We ran HSE06 on Cu on Sr's site in SrCuAs in P63/mmc and found that its acceptor ionization energy (0/-) is 0.00 eV and its transition level ε(0/-) measured down from the CBM is 0.54 eV.

When the (B(Si)–Al(Si)) defect complex in 4H-SiC is calculated with HSE06, the binding energy Eb (positive means attraction) for EF at the VBM is 0.43 eV, the binding energy Eb (positive means attraction) for EF at midgap is -0.48 eV, the binding energy Eb (positive means attraction) for EF at the CBM is -0.48 eV and the binding energy Eb (positive means attraction) for neutral pair from neutral constituents is 0.43 eV.

We ran r2SCAN with HSE06 band edges on the V(N) defect in TiMg4N4 in #2 (site 2i at 0.34 0.32 0.53) and found that its emission linewidth at room temperature for electron capture by the +2 charge state is 0.43 eV.

We ran r2SCAN+rVV10 on a (110) slab of HgMg3Te4 in #215 (top layer Mg2Te2, then MgHgTe2, from the bulk band edges) and found that its electron affinity (EA) is 4.22 eV.